## YSeS (Immm), electrons
r²SCAN with spin–orbit coupling results
remark: The undoped crystal's own electrons and holes change the coefficient by 10 μV/K or more up to 10¹⁸ per cm³ at 600 K and up to 10¹⁹ at 900 K, and the second set's often at heavier doping and lower temperature too. Those values hang on the gap, and on giving electrons and holes the same relaxation time. r2SCAN usually makes a gap too narrow. HSE06 gives these bands a gap of 1.24 eV
absolute Seebeck coefficient S(T = 900 K) at doping level N = 1e+18 cm⁻³: -383 uV/K
absolute Seebeck coefficient S(T = 900 K) at doping level N = 1e+19 cm⁻³: -446 uV/K
absolute Seebeck coefficient S(T = 900 K) at doping level N = 1e+20 cm⁻³: -303 uV/K
absolute Seebeck coefficient S(T = 900 K) at doping level N = 1e+21 cm⁻³: -101 uV/K

## trigonal BaGeTeO6 (P312), electrons in the conduction band
r²SCAN with spin–orbit coupling results
absolute Seebeck coefficient S(T = 900 K) at doping level N = 1e+18 cm⁻³: -552 uV/K
absolute Seebeck coefficient S(T = 900 K) at doping level N = 1e+19 cm⁻³: -355 uV/K
absolute Seebeck coefficient S(T = 900 K) at doping level N = 1e+20 cm⁻³: -172 uV/K

## rhombohedral Tb7MnBr12 (R-3)
r²SCAN+rVV10 results
root mean square atomic displacement (Tb, ∥ c, 298 K): 0.120 Å
u_rms,⊥c(Tb, 298 K): 0.110 Å
root mean square atomic displacement (Mn, ∥ c, 298 K): 0.111 Å
u_rms,⊥c(Mn, 298 K): 0.097 Å
root mean square atomic displacement (Br, ∥ c, 298 K): 0.145 Å
u_rms,⊥c(Br, 298 K): 0.145 Å

## CuGaSeS (Cc), holes
HSE06 with spin–orbit coupling results
maximum PF/τ at room temperature with a Seebeck coefficient of at least 100 μV/K in magnitude: 9.7 ×10¹⁰ W/(m K² s)

## TaGa3 (I4/mmm), holes
HSE06 with spin–orbit coupling results
absolute Seebeck coefficient S(T = 600 K) at doping level N = 1e+18 cm⁻³: -14 uV/K
absolute Seebeck coefficient S(T = 600 K) at doping level N = 1e+19 cm⁻³: -13 uV/K
absolute Seebeck coefficient S(T = 600 K) at doping level N = 1e+20 cm⁻³: -10 uV/K
absolute Seebeck coefficient S(T = 600 K) at doping level N = 1e+21 cm⁻³: 27 uV/K

## triclinic PdVF6 (P-1), 600 K
r²SCAN+U results
a-axis κph within one 100 nm crystallite: 2.1 W m⁻¹ K⁻¹
lattice thermal conductivity along the b axis within a single 100 nm grain: 2.1 W m⁻¹ K⁻¹
lattice thermal conductivity κL of an individual 100 nm crystallite along the c axis: 2.5 W m⁻¹ K⁻¹

## tetragonal Ba4SrAu2O8 (I4/mmm), electrons in the conduction band
r²SCAN with spin–orbit coupling results
absolute Seebeck coefficient S(T = 600 K) at doping level N = 1e+18 cm⁻³: -579 uV/K
absolute Seebeck coefficient S(T = 600 K) at doping level N = 1e+19 cm⁻³: -382 uV/K
absolute Seebeck coefficient S(T = 600 K) at doping level N = 1e+20 cm⁻³: -196 uV/K
absolute Seebeck coefficient S(T = 600 K) at doping level N = 1e+21 cm⁻³: -70 uV/K

## hexagonal Ba4Nb2O9 (P63/m), Nb 3d core level, reference: niobium, in space group 229
DFT-r2SCAN results
core-level binding energy referenced to the VBM: 204.39 eV
ΔBE: 2.09 eV
ΔBE (initial-state contribution): 0.07 eV
screening correction to the initial-state core-level shift: 2.02 eV

## tetragonal YbBi2O4Cl (P4/mmm)
DFT-r2SCAN results
mean force-constant self-term for Yb: 193 N/m
mean force-constant self-term for Bi: 222 N/m
mean force-constant self-term for O: 162 N/m
mean force-constant self-term for Cl: 32 N/m

## tetragonal SrTe3O8 (P42/m), electrons in the conduction band
HSE06 with spin–orbit coupling results
maximum power factor per unit relaxation time (PF/τ) at room temperature: 11 ×10¹⁰ W/(m K² s)
maximum power factor per unit relaxation time (PF/τ) at 600 K: 31 ×10¹⁰ W/(m K² s)
maximum power factor per unit relaxation time (PF/τ) at 900 K: 52 ×10¹⁰ W/(m K² s)

## perovskite CsCdF3
DFT-r2SCAN results
highest longitudinal-optic (LO) polar mode frequency: 429 1/cm

## cubic ZnCo2Te4 (Fd-3m)
DFT-r2SCAN results
average Zn vibrational frequency ωav: 137 1/cm
average Co vibrational frequency ωav: 221 1/cm
average Te vibrational frequency ωav: 130 1/cm

## rhombohedral Sr3YIrO6 (R-3c)
DFT-r2SCAN results
explicit (electron-phonon) part of the temperature derivative of the energy gap at room temperature: -0.97 meV/K
band gap ZPR at fixed lattice parameters: -547 meV
phonon-induced band gap shift at room temperature (fixed lattice, including zero-point motion): -692 meV

## LaIrP (I41md)
PBEsol with spin–orbit coupling results
ħω_p: 2.9 eV
rms Fermi velocity √⟨v_F²⟩: 0.32 ×10⁶ m/s
ω_log: 13 meV
Allen–Dynes root-mean-square phonon frequency ω2: 17 meV
Eliashberg function moment 2∫ω α²F(ω) dω: 270 meV²
median phonon energy weighted by α²F(ω)/ω: 12 meV

## orthorhombic CdVO3Cl (Pnma)
DFT-HSE06 results
optical dielectric constant: 3.75
index of refraction (n): 1.94
n_max − n_min: 0.083
R (below Eg): 0.102
electronic polarizability: 11.3 Å³ per formula unit

## orthorhombic MnSbO4 (Cmmm), 300 K
r²SCAN+U results
median heat-carrier MFP: 63 nm
median group velocity of heat-carrying phonons: 4.3 km s⁻¹
median lifetime of heat-carrying phonons: 15 ps

## orthorhombic SrCaSi (Pnma)
HSE06 with spin–orbit coupling results
intrinsic electron or hole concentration at 600 K: 1.2e+16 per cm³
intrinsic electron or hole concentration at 900 K: 4.5e+17 per cm³

## monoclinic Cu2ZnSiSe2S2 (C2)
DFT-r2SCAN results
remark: signs depend on the cell's orientation
piezoelectric stress constant (e34): -0.06 C/m²
piezoelectric stress constant (e36): -0.05 C/m²

## cubic Co4SnS8 (F-43m)
DFT-r2SCAN results
atomic volume: 17.8 Å³/atom

## triclinic Fe12O13 (P1)
r²SCAN+U results
magnetization M: 0.00 μB per atom

## cubic Mg2GeO4 (Fd-3m)
DFT-HSE06 results
optical dielectric constant: 3.10
index of refraction (n): 1.76
n_max − n_min: 0.000
R (below Eg): 0.076
electronic polarizability: 6.89 Å³ per formula unit
experiment: refractive index = 1.768 (spinel, at 589 nm)

## monoclinic Ca2(BO3)Cl (P21/c), mobile holes (h⁺)
HSE06 with spin–orbit coupling results
remark: The holes are so heavy that they may hop rather than move in bands, which the calculation assumes
absolute Seebeck coefficient S(T = 900 K) at doping level N = 1e+18 cm⁻³: 802 uV/K
absolute Seebeck coefficient S(T = 900 K) at doping level N = 1e+19 cm⁻³: 603 uV/K
absolute Seebeck coefficient S(T = 900 K) at doping level N = 1e+20 cm⁻³: 405 uV/K
absolute Seebeck coefficient S(T = 900 K) at doping level N = 1e+21 cm⁻³: 204 uV/K

## monoclinic Ba3PdAl10O20 (C2/m), electrons in the conduction band
r²SCAN with spin–orbit coupling results
remark: The electrons are so heavy that they may hop rather than move in bands, which the calculation assumes
absolute Seebeck coefficient S(T = 600 K) at doping level N = 1e+18 cm⁻³: -746 uV/K
absolute Seebeck coefficient S(T = 600 K) at doping level N = 1e+19 cm⁻³: -548 uV/K
absolute Seebeck coefficient S(T = 600 K) at doping level N = 1e+20 cm⁻³: -348 uV/K
absolute Seebeck coefficient S(T = 600 K) at doping level N = 1e+21 cm⁻³: -139 uV/K

## orthorhombic SiS2 (Ibam)
r²SCAN+rVV10 and r²SCAN results
conduction-band Fröhlich electron–phonon coupling constant: 0.697
electron polaron binding energy: 48 meV
electron polaron effective mass: 1.0 m_e
Frohlich coupling strength for holes: 0.917
polaron binding energy for holes: 62 meV
polaron-renormalized hole effective mass: 1.9 m_e